Simulation summary

At the LDA level, rhombohedral ordered SrS₀.₅Se₀.₅ [R3m, #160] (remark: doubtful: it includes the strain energy of another functional's geometry) shows an energy relative to the P4/mmm phase of 76.99 meV/atom.